crystal  space group  theory  result
In2Ga2TeSe5  Cm, No. 8  r²SCAN+D3(BJ)  mean distance from Se to its nearest neighbour 2.417 Å; mean distance from Te to its nearest neighbour 2.604 Å
BaSrTiSeS3  P21, No. 4  HSE06  mean distance from Se to its nearest neighbour 2.380 Å
ZnC4H4SeS3  P1, No. 1  r2SCAN  mean distance from Se to its nearest neighbour 1.840 Å
AcAg2BSeS3  P1, No. 1  r2SCAN  mean distance from Se to its nearest neighbour 2.106 Å
hafnium triselenide  P21/m, No. 11  r²SCAN+D3(BJ)  mean distance from Se to its nearest neighbour 2.472 Å
Na2PbGeSe4  Cm, No. 8  r2SCAN  mean distance from Se to its nearest neighbour 2.376 Å
LaAlSe2  P21/m, No. 11  r2SCAN  mean distance from Se to its nearest neighbour 2.591 Å
Ag2GaBTe2Se2  C2, No. 5  PBEsol  mean distance from Se to its nearest neighbour 2.069 Å; mean distance from Te to its nearest neighbour 2.275 Å
Al2Se2S  Cm, No. 8  r²SCAN+D3(BJ)  mean distance from Se to its nearest neighbour 2.412 Å; mean distance from S to its nearest neighbour 2.251 Å
CaWSeO3  P1, No. 1  PBEsol  mean distance from Se to its nearest neighbour 2.414 Å
Sb3GaSe3STe2  Cm, No. 8  rVV10  mean distance from Se to its nearest neighbour 2.538 Å; mean distance from S to its nearest neighbour 2.602 Å